compound	space group	system	method	remark	result	lab value
SnSiO4	Cmmm	(010) surface, 12.9 Å film	PBEsol	-	surface formation energy 1.24 J/m2	-
LaScNb2O8	I-4	-	PBE	-	computed electronic band gap 3.46 eV	-
In2GaAl2As5	Cm	(010) face, 8.4 Å thick film	PBEsol	doubtful: it includes the strain energy of another functional's geometry	surface formation energy 0.64 J/m2	-
bismuth telluride (Bi2Te3)	R-3m	freestanding sheet, number of layers: 2	PBE+D3(BJ)	-	IP 4.98 eV	Bi2Te3 (R-3m): ionisation energy 5.3 eV (photoemission threshold)